DFT results

Task: estimate the DFT-PBEsol result for Ni2AuGa (Pmma, #51).
Answer: lowest optical phonon at the zone centre (negative if imaginary) 71.60 cm⁻¹

Q: What does EAM (force field) give for Ni2CuAl2 (P3m1, #156)?
A: The lowest optical phonon at the zone centre (negative if imaginary) is 49.93 cm⁻¹.

Q: What does PET-MAD-S 1.6+D3(BJ) (machine-learned potential) give for ordered In0.5Ga0.5Se (Pmma, #51)?
A: The lowest optical phonon at the zone centre (negative if imaginary) is 15.41 cm⁻¹.

Q: What does PET-OMat-S (machine-learned potential) give for V2CoNiSi2 (R-3m) (remark: doubtful: it relaxed to a cell whose proportions differ from the given one's by over 8%)?
A: The lowest optical phonon at the zone centre (negative if imaginary) is 148.5 cm⁻¹.

Task: estimate the PET-OMat-S (machine-learned potential) result for HfSiC2 (Pmc2_1, #26).
Answer: lowest optical phonon at the zone centre (negative if imaginary) 85.19 cm⁻¹

Q: What does PET-OMat-S (machine-learned potential) give for RhPt2Pd8 (C2/m, #12)?
A: The lowest optical phonon at the zone centre (negative if imaginary) is 87.93 cm⁻¹.

Task: estimate the DFT-PBEsol result for Pd5Au2Sb (I4/mmm, #139).
Answer: lowest optical phonon at the zone centre (negative if imaginary) 87.44 cm⁻¹

Task: estimate the MACE-MPA-0 (machine-learned potential) result for In2Al3PAs4 (Cm, #8).
Answer: lowest optical phonon at the zone centre (negative if imaginary) 51.14 cm⁻¹

Q: What does rVV10 give for AuAsTe (Pca2_1, #29)?
A: The lowest optical phonon at the zone centre (negative if imaginary) is 22.52 cm⁻¹.

Task: estimate the SevenNet-0 (machine-learned potential) result for YAuSi (P-6m2, #187).
Answer: lowest optical phonon at the zone centre (negative if imaginary) 62.92 cm⁻¹

Q: What does SevenNet-0 (machine-learned potential) give for SrIrNiZn (R3m, #160)?
A: The lowest optical phonon at the zone centre (negative if imaginary) is 72.69 cm⁻¹.

Task: estimate the DFT-PBEsol result for BaIrPdO6 (P312, #149).
Answer: lowest optical phonon at the zone centre (negative if imaginary) 88.24 cm⁻¹

Q: What does SevenNet-l3i5 (machine-learned potential) give for VFe2Pt2 (C2/m) (remark: doubtful: it relaxed to a cell whose proportions differ from the given one's by over 8%)?
A: The lowest optical phonon at the zone centre (negative if imaginary) is 116.9 cm⁻¹.

Task: estimate the DFT-PBEsol result for LiLuTe2 (P-3m1, #164).
Answer: lowest optical phonon at the zone centre (negative if imaginary) 97.03 cm⁻¹

Task: estimate the EAM (force field) result for Fe5Pt4Ni (Pmmm, #47).
Answer: lowest optical phonon at the zone centre (negative if imaginary) 27.53 cm⁻¹

Q: What does DFT-PBEsol give for Ti5WZn2 (I4/mmm, #139)?
A: The lowest optical phonon at the zone centre (negative if imaginary) is 79.40 cm⁻¹.

Q: What does PET-OMAD-S (machine-learned potential) give for Au2SnBi (Pmmn, #59)?
A: The lowest optical phonon at the zone centre (negative if imaginary) is 28.43 cm⁻¹.

Task: estimate the DFT-PBEsol result for Co3CuAl2 (P3m1, #156).
Answer: lowest optical phonon at the zone centre (negative if imaginary) 72.22 cm⁻¹

Q: What does rVV10 give for ZrSnS3Se (Cm, #8)?
A: The lowest optical phonon at the zone centre (negative if imaginary) is 38.93 cm⁻¹.

Task: estimate the PET-OMat-S+D3(BJ) (machine-learned potential) result for In2Ga4As3Sb3 (P31m).
Answer: lowest optical phonon at the zone centre (negative if imaginary) 36.91 cm⁻¹

Q: What does PET-OMat-S (machine-learned potential) give for La3Pt2NiSn3 (P-62m, #189)?
A: The lowest optical phonon at the zone centre (negative if imaginary) is 63.72 cm⁻¹.

Q: What does DFT-PBEsol give for Ru3Ir2Ni (P3m1)?
A: The lowest optical phonon at the zone centre (negative if imaginary) is 71.03 cm⁻¹.

Task: estimate the DFT-PBEsol result for In3Al2NP4 (Cm, #8).
Answer: lowest optical phonon at the zone centre (negative if imaginary) 58.87 cm⁻¹

Task: estimate the MACE-MPA-0 (machine-learned potential) result for MgY6Ru5 (Immm, #71).
Answer: lowest optical phonon at the zone centre (negative if imaginary) 84.82 cm⁻¹

Task: estimate the DFT-PBEsol result for MoRh5Ga4 (P4/mmm, #123).
Answer: lowest optical phonon at the zone centre (negative if imaginary) 58.30 cm⁻¹

Q: What does PET-OMat-S (machine-learned potential) give for YMn2B2 (I4/mmm)?
A: The lowest optical phonon at the zone centre (negative if imaginary) is 173.7 cm⁻¹.

Task: estimate the DFT-PBEsol result for YNi2Al2 (I4/mmm).
Answer: lowest optical phonon at the zone centre (negative if imaginary) 80.22 cm⁻¹

Q: What does DFT-PBEsol give for Ba2SrSn2Sb4 (C2/m, #12)?
A: The lowest optical phonon at the zone centre (negative if imaginary) is 36.96 cm⁻¹.

Q: What does PET-MAD-S 1.6 (machine-learned potential) give for ScRh4 (I4/m, #87)?
A: The lowest optical phonon at the zone centre (negative if imaginary) is 142.9 cm⁻¹.

Task: estimate the SevenNet-l3i5 (machine-learned potential) result for Zr3Ni2Si4 (C2/m, #12).
Answer: lowest optical phonon at the zone centre (negative if imaginary) 84.40 cm⁻¹

Task: estimate the DFT-PBEsol result for Co4Ni3 (P63/m).
Answer: lowest optical phonon at the zone centre (negative if imaginary) 165.1 cm⁻¹

Q: What does PET-OMat-S (machine-learned potential) give for WCoNi2 (I4/mmm)?
A: The lowest optical phonon at the zone centre (negative if imaginary) is 158.1 cm⁻¹.